crystal	symmetry	case	theory	remark	ionization potential (IP) [eV]
AgAlTe2	I-42d	(110) surface, ending in Te over AgAl, from the bulk band edges	DFT-HSE06	-	5.66
CaIr2P2(10-11) surface	P3221, No. 154	terminated by a half layer of Ir over P, from the bulk band edges	DFT-r2SCAN	-	4.63
Tm6ReO12(14-50) surface	R-3, No. 148	terminated by Tm2O2 (out of Tm6ReO8) over 2 O, Tm4ReO6 (out of Tm6ReO8) and 2 O, from the bulk band edges	DFT-HSE06	4f levels left out	3.18
niobium tetrabromide (NbBr4)	C2/m, No. 12	(001)-oriented surface, terminated by 2 Br over Br, from the bulk band edges	DFT-HSE06	-	6.91